DFT-PBEsol predicts that monoclinic Sr2PbBaHF7 (space group No. 6) has a mean distance from Sr to its 8 nearest neighbours of 2.523 Å and a mean distance from Pb to its 8 nearest neighbours of 2.569 Å.
DFT-PBE gives Ba3SrZr4O12 (space group Pm) a mean distance from Sr to its 8 nearest neighbours of 2.843 Å and a mean distance from Ba to its 8 nearest neighbours of 2.894 Å.
DFT-PBE predicts that monoclinic BaSr3Zr4O12 (space group No. 6) has a mean distance from Sr to its 8 nearest neighbours of 2.757 Å and a mean distance from Ba to its 8 nearest neighbours of 2.844 Å.